Simulation summary

NbCo3NiAg (Cm, No. 8), Cm configuration, 42% heteroatomic pairs
functional: MACE-MPA-0 (machine-learned potential)
S-wave velocity of the polycrystalline material: 3.031 km s⁻¹
Debye temperature Θ_D from the average sound velocity: 431.1 K

Pt6NiBi (P4/mmm, No. 123)
functional: DFT-PBEsol
S-wave velocity of the polycrystalline material: 1.622 km s⁻¹
Debye temperature Θ_D from the average sound velocity: 218.3 K